Calculations on the aluminum gallium nitride AlGa2N3 [Imm2, No. 44] with MACE-MPA-0+D3(BJ) (machine-learned potential) yield a formation energy per atom of -0.9 eV/atom.
Calculations on BaCu2PI [I4mm, No. 107] with PET-OMat-S+D3(BJ) (machine-learned potential) yield a formation energy per atom of -0.7 eV/atom.
Calculations on the molybdenum chromium sulfide MoCrS6 [Fm-3m, No. 225] with PET-OMat-S (machine-learned potential) yield a formation energy per atom of 0.1 eV/atom.
With DFT (PBEsol), we obtain for the titanium molybdenum sulfide TiMoS5 [Pmn21, No. 31] a formation energy per atom of -0.5 eV/atom.